First-principles data

Fe (Im-3m, #229) (under (110)[1-11] shear, all other stress components relaxed) was studied in GGA-PBEsol, where its bond length d of the most stretched Fe–Fe pair at a shear strain of 0% equals 2.788 Å, its bond length d of the most stretched Fe–Fe pair at a shear strain of 1.4% equals 2.807 Å, its bond length d of the most stretched Fe–Fe pair at a shear strain of 3.5% equals 2.837 Å, its bond length d of the most stretched Fe–Fe pair at a shear strain of 7% equals 2.890 Å, its bond length d of the most stretched Fe–Fe pair at a shear strain of 10.5% equals 2.948 Å and its bond length d of the most stretched Fe–Fe pair at a shear strain of 14% equals 3.010 Å.